At the HISS level, the (0 0 1) surface plane of IrCo (Pnma) (film thickness 10.3 Å) (remark: doubtful: it includes the strain energy of another functional's geometry) shows a surface formation energy of 1.25 J/m2.